DFT results

compound  case  method  remark  result
otherwise H-covered Si(001)-2×1  band of the Si-H stretch of SiH bonded to B and two Si (one mode per cell) at the reacting site after the step BH3(g) → BH2* + H* (at the two atoms of one dimer (bare Si and bare Ge)), 2.4 nm² cell  r2SCAN+rVV10  the product may have lower forms  harmonic wavenumber 2111 cm-1; anharmonic wavenumber (Morse estimate) 2029 cm-1; harmonic wavenumber with D in place of H 1518 cm-1
amorphous SiO<sub>2</sub> surface carrying 4.1 × 10¹⁴ OH/cm²  band of the torsion of OH bonded to Si (one mode per cell) at the reacting site after the step O-H* + SiH3(NiPr2) → O-SiH3* + HNiPr2, 1.5 nm² supercell  r2SCAN+rVV10  such values missed their lab check in r2SCAN+rVV10; one small patch, and a learned potential made the glass; the product may have lower forms; less sure, as it couples to atoms that were held  harmonic wavenumber 496 cm-1; harmonic wavenumber with D in place of H 363 cm-1